Simulation summary

compound, system, method, remark, initial-state Ga 1s binding-energy shift (relative to its element's mean in the defect-free film) [eV], initial-state Ga 1s binding-energy shift (relative to the same atom without the defect) [eV]
a-InGaZnO₄ at a low density of 5.53 g/cm³, "Ga atom (bonded to 4 O; 2.76 Å from the defect) at interstitial H (charge -1; as a hydroxyl; nearest metals Ga at 2.3 Å, Zn at 2.4 Å, Zn at 2.7 Å, Ga at 2.8 Å and In at 2.9 Å)", r²SCAN, "not checked against measurements; a learned potential made the glass; metals trap two of the electrons, and in HSE06 such forms are almost never as stable as charge +1; without the cell's charged background, about 0.2 eV higher per unit of positive charge; with the core hole its sign may differ", 0.14, 0.32